First-principles data

When Ta3BN2 (Immm) (temperature: 300) is calculated with PET-MAD, anharmonic (SCPH), on a structure that the potential relaxed and DFT didn't, the lowest static phonon frequency in the supercell at room temperature (SCPH, machine-learned potential) is 43 cm-1, the lowest cell-doubling ω_static (SCPH, 300 K, MLIP) is 60 cm-1, the degree of anharmonicity at room temperature with zero-point vibrations included (SCPH, ML potential) is 0.24, the vibrational free energy at room temperature from SCPH with a machine-learned potential is 24.5 meV per atom, the onset temperature of phonon stability (SCPH, ML potential) is 0.0 K and the anharmonicity measure σ^A at room temperature without zero-point motion (SCPH, machine-learned potential) is 0.24.
We ran PET-MAD, anharmonic (SCPH), on a structure that the potential relaxed and DFT didn't on Sc3NiSi3 (C2/m) (temperature: 300) and found that its lowest static phonon frequency in the supercell at room temperature (SCPH, machine-learned potential) is 60 cm-1, its lowest cell-doubling ω_static (SCPH, 300 K, MLIP) is 68 cm-1, its degree of anharmonicity at room temperature with zero-point vibrations included (SCPH, ML potential) is 0.19, its vibrational free energy at room temperature from SCPH with a machine-learned potential is 8.5 meV per atom, its onset temperature of phonon stability (SCPH, ML potential) is 0.0 K and its anharmonicity measure σ^A at room temperature without zero-point motion (SCPH, machine-learned potential) is 0.19.